Computed values

r²SCAN+rVV10 run on half-Heusler TiIrSb in F-43m finished: density = 10.49 g/cm³, energy relative to competing phases = -221 meV per atom, cohesive energy = 6.02 eV per atom
r²SCAN+rVV10 run on Rb2Ni3S4 in Fmmm finished: mean atomic volume = 21.6 Å^3/atom
r²SCAN+rVV10 run on CaGa2Br5Cl in Pnma finished: total magnetic moment per atom = 0.00 μB/atom
DFT (r2SCAN) run on BiTaO4 in C2/c finished: density = 9.53 g/cm³, energy relative to competing phases = 40 meV per atom, cohesive energy = 5.99 eV per atom [experiment: BiTaO4 (phase not stated): density 9.149 g/cm³ (from XRD lattice parameters)]
DFT (r2SCAN) run on NaSrSbF6 in P3 finished: enthalpy of formation = -3.19 eV per atom
r²SCAN+rVV10 run on CsLiHfSe3 in Cmcm finished: total magnetic moment per atom = 0.00 μB/atom
r²SCAN, from the Fermi surface run on YIrGe2 in Immm finished: average plasma frequency ω_p = 3.24 eV
r²SCAN+rVV10 run on ThCl3 in P63/m finished: enthalpy of formation = -2.37 eV per atom
DFT (r2SCAN) run on Ga4Al2O9 in C2/m finished: conduction-band density of states effective mass = 0.34 m_0, smallest principal value of the conduction-band effective mass tensor = 0.32 m_0, electron effective mass in the heaviest direction = 0.38 m_0, vertical energy gap from the conduction band edge to the next band up = 1.32 eV, hole DOS mass = 5.81 m_0, smallest principal effective mass of holes = 3.22 m_0
DFT (r2SCAN) run on Y3Th12P16 in Im-3m finished: enthalpy of formation = -1.70 eV per atom
DFT (r2SCAN) run on ZnIn2Se2S2 in C2 finished: highest hole effective mass in any crystal direction = 4.78 m_0, vertical energy spacing from the valence band edge to the next band below = 0.20 eV, minimum energy separation to the next conduction band for states near the CBM = 1.37 eV, minimum energy spacing between the highest and second-highest valence bands near the band edge = 0.12 eV
DFT (r2SCAN) run on TaO(PO4) in P21 finished: enthalpy of formation = -2.77 eV per atom